First-principles data

## La2CaNi2 [Cmmm]
MACE-MPA-0 (machine-learned potential) results
lowest q = 0 optical phonon frequency ν_opt (minus sign if imaginary): 48.96 cm^-1

## SrSnH6 [Fm-3m]
SevenNet-0 (machine-learned potential) results
lowest q = 0 optical phonon frequency ν_opt (minus sign if imaginary): -300.0 cm^-1

## Ag2CaSnCl6 [R3]
PBEsol results
lowest q = 0 optical phonon frequency ν_opt (minus sign if imaginary): 43.46 cm^-1
orientationally averaged electronic relative permittivity ε_r,∞: 4.189
n_avg (long-wavelength limit, mean over directions): 2.047
refractive index difference n_e − n_o: -0.022

## Cs2MgGeTe4 [I-42m]
PET-OMAD-S (machine-learned potential) results
lowest q = 0 optical phonon frequency ν_opt (minus sign if imaginary): 39.95 cm^-1

## Pd2CuSn2 [P-3m1]
PBEsol results
lowest q = 0 optical phonon frequency ν_opt (minus sign if imaginary): 80.35 cm^-1

## Rb2VMnF6 [Fm-3m]
PBEsol+U results
lowest q = 0 optical phonon frequency ν_opt (minus sign if imaginary): 74.96 cm^-1

## PtGe2 [Pnnm], -2% biaxial strain in the (001) plane
PET-OMAD-S (machine-learned potential) results
lowest q = 0 optical phonon frequency ν_opt (minus sign if imaginary): 64.37 cm^-1

## Na2ScO6Br [R-3]
PBEsol results
lowest q = 0 optical phonon frequency ν_opt (minus sign if imaginary): 88.31 cm^-1